## intermetallic Ag8In3(1 1 0) [C2/m], slab thickness = 7.4 Å
LDA results
work function φ: 4.59 eV

## intermetallic La2Zn2In(1 0 0) [P4/mbm], slab thickness = 10.8 Å
PET-OMAD-S (machine-learned potential) results
surface energy per unit area: 0.89 J/m²

## In8P3AsSb4 [Pm], neutral V_{In} (site 7 of 8), pure-element reservoirs, 32-atom supercell
MACE-MPA-0+D3(BJ) (machine-learned potential) results
formation energy: 1.94 eV

## chromium aluminum carbide (Cr2AlC) [R3m]
HISS results
N(E) within ~0.2 eV of EF: 0.259 states/eV per atom
Fermi-surface average of vF: 4.493 10⁵ m/s

## intermetallic Zn2In3 [P4/mbm]
PBEsol results
N(E) within ~0.2 eV of EF: 0.410 states/eV per atom

## CaGeO3 [R-3], neutral V_{Ge}, pure-element reservoirs, 40-atom supercell
MACE-MPA-0 (machine-learned potential) results
formation energy: 10.31 eV

## chalcopyrite GaAlAs2 [I-42d], (110) surface, 18.0 Å film
mBEEF results
remark: doubtful: it includes the strain energy of another functional's geometry
surface energy per unit area: 0.77 J/m²

## LiO2Cl [P42/ncm]
r2SCAN results
effective mass of electrons: 1.01 m0

## LiTaIrAl [F-43m], (110) surface, 19.4 Å film
HISS results
calculated band-gap energy: 0.00 eV

## intermetallic MnPd14Ga [P4/mmm], neutral Mn_{Pd} (site 3 of 5), 32-atom supercell
HSE12s results
N(E) within ~0.4 eV of EF: 0.454 states/eV per atom
spin polarization ratio near the Fermi energy: -43.71 %
net spin magnetization integrated over the cell: 19.99 μB
highest spin moment of any atom: 4.578 μB

## KZnP [P-6m2], (11-20) surface, 10.1 Å film
r2SCAN+rVV10 results
surface energy per unit area: 0.71 J/m²

## intermetallic Ta2Fe3Co(10-10) [P63/mmc], slab thickness = 8.1 Å
r2SCAN results
average nearest-neighbor distance: 2.494 Å
slab thickness between the outermost nuclei: 7.168 Å
minimum distance between any two atoms: 2.321 Å

## zirconium vanadium manganese germanide (Zr2VMnGe2) [P-4m2]
r2SCAN results
remark: doubtful
lattice parameter a: 3.774 Å
lattice parameter c: 7.208 Å

## magnesium cadmium oxide (MgCd2O3) [Cmc21], (1 0 0) slab, slab thickness = 10.5 Å
r2SCAN+D3(BJ) results
VBM depth below vacuum: 6.02 eV

## AuBa2O2Br [R-3m]
r2SCAN results
effective mass of electrons: 0.65 m0

## Hf3SSe3Te2 [P3m1], neutral V_{S}, 36-atom supercell
r2SCAN+D3(BJ) results
N(E) within ~0.4 eV of EF: 0.281 states/eV per atom

## hafnium indium antimonide (Hf6InSb) [Pm-3], Pb_{Sb}, 1/4 substitution
vdW-DF2 results
N(E) within ~0.4 eV of EF: 1.161 states/eV per atom

## intermetallic TaMnPt2 [P4/mmm], neutral Pt_{Mn}, 32-atom supercell
PBEsol results
N(E) within ~0.4 eV of EF: 0.485 states/eV per atom
spin polarization ratio near the Fermi energy: -43.17 %
net spin magnetization integrated over the cell: 12.38 μB
highest spin moment of any atom: 2.383 μB

## intermetallic CoPd3(1 1 0) [P4/mmm], slab thickness = 3.8 Å
r2SCAN results
average nearest-neighbor distance: 2.544 Å
slab thickness between the outermost nuclei: 1.926 Å
minimum distance between any two atoms: 2.507 Å

## intermetallic Ti3Pd2PtIn3 [P-62m]
MACE-MPA-0 (machine-learned potential) results
elastic stiffness coefficient c44: 38.48 GPa
maximum phonon frequency at Γ (simulation cell): 207.2 cm^-1
VRH Poisson's ratio: 0.362
isotropic aggregate VP: 4.209 km/s
transverse elastic wave velocity in the polycrystal: 1.958 km/s
Debye temperature derived from elastic moduli: 251.0 K

## TlCuZrSe3 [Cmcm], neutral Zr interstitial, 36-atom cell, from the pure elements
SG4 results
remark: doubtful: it includes the strain energy of another functional's geometry
formation energy: 0.67 eV

## Ga4Se3S [P-6m2], neutral Ga-on-Se antisite (site 3 of 3), 48-atom cell
LDA results
remark: doubtful: the moment doesn't fit the electron count, so bands are partly filled on this k-mesh
net spin magnetization integrated over the cell: 0.729 μB
highest spin moment of any atom: 0.092 μB

## intermetallic MgHfZnCd [Pmmm]
PBEsol results
N(E) within ~0.4 eV of EF: 0.418 states/eV per atom
MgHfZn2–MgHfCd2 mixing energy (P4/mmm endmembers as reference): 25.63 meV/atom

## CsHF [C2/m]
PBEsol results
lattice parameter a: 5.834 Å
cell parameter along the b axis: 5.834 Å
lattice parameter c: 8.520 Å

## FeCuCa2O3Se(1 0 0) [P4/nmm], slab thickness = 9.5 Å
r2SCAN results
calculated band-gap energy: 0.00 eV

## lithium iridium fluoride (LiIrF6) [R-3]
AM05 results
N(E) within ~0.4 eV of EF: 0.530 states/eV per atom
spin polarization ratio near the Fermi energy: -85.20 %
highest spin moment of any atom: 1.210 μB

## CsInBr2 [C2/c]
r2SCAN results
E_form: -1.47 eV atom⁻¹

## barium gallium germanide (BaGa2Ge2) [Cmcm], neutral Ge_{i}, 30-atom supercell
HSE12s results
N(E) within ~0.4 eV of EF: 0.175 states/eV per atom

## AlGaCu2Pd2Zr2 [P-4m2]
TM results
remark: doubtful: it includes the strain energy of another functional's geometry
E_form: -0.56 eV atom⁻¹

## Ba2Sr6Ca [C2/m], (100) surface, 12.5 Å film
r2SCAN+SOC results
remark: doubtful: it includes the strain energy of another functional's geometry
surface energy per unit area: 0.42 J/m²

## Ba3Na3AsSb2 [P-62m]
r2SCAN results
atomic volume: 34.0 Å³ per atom

## GeTiTe3, neutral Te_{Ti} in a sheet, pure-element reservoirs, 30-atom supercell
r2SCAN results
remark: doubtful: the cells may be in different spin or electronic states, so their differences needn't come from the stated change
formation energy: 2.18 eV